Calculated properties

Task: estimate the HSE06 result for hexagonal Mg2LaZnSb3 [P63/mmc].
Answer: calculated smallest direct gap 1.240 eV and hole mass (harmonic mean over directions) 0.181 m_e

Q: What does PBEsol give for trigonal Co2PtNi3 [P3m1] (-2.4% biaxial strain in the (0001) plane)?
A: The strain normal to the (0001) plane is 1.550 %.

Q: What does PET-OMat-S (machine-learned potential) give for tetragonal Al5N2P2Bi [I-4m2]?
A: The bulk modulus is 85 GPa.

Q: What does PET-OMat-S (machine-learned potential) give for Heusler MnCo2Si [Fm-3m] (-2% biaxial strain in the (111) plane)?
A: The energy relative to the unstrained cell is 13.37 meV/atom and the mean in-plane stress, positive in tension is -9.796 GPa.

Q: What does r2SCAN give for tetragonal CrAu3 [I4/mmm]?
A: The volume is 17 Å³ per atom.

Task: estimate the r2SCAN result for orthorhombic SrInAgSSe2 [Cmcm].
Answer: mean electron mass 0.13 electron masses

Task: estimate the CHGNet 0.3.0 (machine-learned potential) result for rhombohedral Fe4MnAl2 [R-3m] (at 2 GPa).
Answer: volume 12 Å³ per atom

Task: estimate the HSE06 result for CdPbAsSb [I212121].
Answer: density of states within about 0.2 eV of the Fermi level 0.031 states/eV per atom

Q: What does r2SCAN give for orthorhombic ordered In0.75Ga0.25P [Amm2] (+0.75% biaxial strain in the (001) plane)?
A: The lattice constant a is 4.125 Å, the lattice constant b is 8.255 Å, the lattice constant c is 11.51 Å, the density is 4.561 g/cm³, the mean distance to the nearest neighbour is 2.467 Å and the shortest distance from P to its first shell of neighbours is 2.403 Å.

Task: estimate the revTPSS result for trigonal BaIrSnO6 [P312] (remark: doubtful: the run may have ended in a false, metastable or unconverged electronic or spin state).
Answer: calculated band gap 0.0 eV

Task: estimate the TASK result for cubic CH4 [I-43m] (at 0.5 GPa).
Answer: mean electron mass 0.65 electron masses

Q: What does MN12-SX give for Pt3Al [Pm-3m] (-1.6% biaxial strain in the (110) plane)?
A: The density of states within about 0.2 eV of the Fermi level is 0.467 states/eV per atom and the mean Fermi velocity is 5.405 10⁵ m/s.

Q: What does PBEsol+DMFT give for HfV2C2 [R-3m] (+1.5% uniaxial strain along [11-20])?
A: The calculated band gap is 0.0 eV.

Task: estimate the PBEsol+D3(BJ) result for trigonal CaNa2Se2 [P-3m1] (on the lattice of CaAg2Se2).
Answer: mean electron mass 0.21 electron masses

Q: What does MACE-MPA-0 (machine-learned potential) give for tetragonal ordered TiTa0.5Nb0.5RuAl5 [I4/mmm]?
A: The Poisson's ratio (Hill average) is 0.389, the longitudinal speed of sound in a polycrystal is 6.040 km/s, the transverse speed of sound in a polycrystal is 2.577 km/s and the elastic Debye temperature is 347.9 K.

Task: estimate the HSE06 result for orthorhombic CaTiO3.
Answer: bulk modulus 194 GPa
Experiment gives it a bulk modulus of 176 GPa.